Computed values

Q: What does rev-vdW-DF2 give for an ordered monolayer of the silanetriol C4H12O3Si (O-H* + R-Si(OH)3 → O-Si(OH)2R* + H2O, R = butyl) on hydroxylated rutile SnO2(110), with 4.7 terminal OH and 4.7 bridging OH per nm² (molecular coverage 4.66 nm⁻², 2 per periodic cell) (remark: this kind of calculation missed its lab check; sensitive to the slab's thickness; such changes were mostly too negative; the silanes aren't cross-linked; includes a rearrangement of the surface)?
A: The change in work function on coating (the step in the vacuum level, with no band bending) is 0.09 eV.

Task: estimate the rev-vdW-DF2 result for an ordered monolayer of the phosphonic acid C6H6F9O3P (R-PO(OH)2 → RPO3H* + H*, R = 1H,1H,2H,2H-perfluorohexyl, H* on a surface anion) on pristine (-111) facet of monoclinic-phase ZrO2 (molecular coverage 2.25 nm⁻², 1 per periodic cell) (remark: this kind of calculation missed its lab check; such changes were mostly too negative; protons moved, so the layer isn't quite the equation's product).
Answer: change in work function on coating (the step in the vacuum level, with no band bending) 0.18 eV

Q: What does rev-vdW-DF2 give for an ordered monolayer of the carboxylic acid C13H10O2 (R-COOH → RCOO* + H*, R = biphenyl-4-yl, H* on a surface anion) on clean GaN(10-10) (molecular coverage 2.43 nm⁻², 2 per periodic cell) (remark: this kind of calculation missed its lab check; such changes were mostly too negative)?
A: The change in work function on coating (the step in the vacuum level, with no band bending) is -1.22 eV.

Task: estimate the r2SCAN+rVV10 on rev-vdW-DF2 geometries result for an ordered monolayer of the thiol C12H26S (R-SH → RS* + H*, R = dodecyl, H* on a surface anion) on bare tetragonal SrTiO3(001), TiO2-ended (molecular coverage 4.95 nm⁻², 3 per periodic cell) (remark: this kind of calculation missed its lab check; such changes were mostly too negative; protons moved, so the layer isn't quite the equation's product).
Answer: change in work function on coating (the step in the vacuum level, with no band bending) -0.26 eV